SOGGA gives ScHf2N3(10-10) surface in P-3m1, trigonal (thickness t = 5.5 Å) a DOS within ~0.2 eV of EF of 0.422 states/eV per atom.

PBEsol gives a (11-20) slab of SrMgZn2Ge2 (thickness ≈ 9 Å, indices referred to the ordered cell, Ag substituted for the outermost Zn) a DOS within ~0.2 eV of EF of 0.444 states/eV per atom.

HISS+SOC gives the (100) surface of Nb2Au in P4/nmm (5.0 Å film) a WF of 3.80 eV.

HSE06 gives the (001) surface of Hf2TaNbGe2 in Immm (22.0 Å film) a WF of 3.13 eV.

HSE06 gives Cs2CeI6 in Fm-3m, cubic a calculated lowest direct bandgap of 1.898 eV.

r2SCAN+SOC gives gold incorporated on the rhodium sublattice (AuRh) (next to 12 Nb and 2 Rh) in Nb13Rh3 in Amm2, orthorhombic (site fraction 1/6) a DOS within ~0.4 eV of EF of 0.814 states/eV per atom.

PBEsol gives Ga substituting for Ge in pyrite-type GeN2 in Pa-3 (1 in 8) a calculated maximum bandgap in the neighbourhood of the Fermi energy of 2.141 eV and a calculated highest occupied to lowest unoccupied eigenvalue gap of 0.000 eV.

LDA predicts that Y4TeSe2 in R-3m, rhombohedral has a DOS within ~0.4 eV of EF of 0.652 states/eV per atom.

r2SCAN gives ordered Cd0.4Zn0.6S0.2Se0.8(100) surface in C2, monoclinic (thickness t = 18.2 Å) a γ_surf of 0.76 J/m².

PBEsol gives MgYAu4Zn2(11-20) surface in R-3m, rhombohedral (thickness t = 9.0 Å) a WF of 4.29 eV.

vdW-DF3-opt2 gives Hf6Zn7 in R-3m, rhombohedral a DOS within ~0.4 eV of EF of 0.850 states/eV per atom.

r2SCAN+D3(BJ)-ATM gives a neutral silicon-site vacancy (VSi) (site 3 of 3) in ordered TiSi0.75Ge0.25 in P2/m, monoclinic (32-atom supercell, elemental reference states) a ΔEf of 2.26 eV.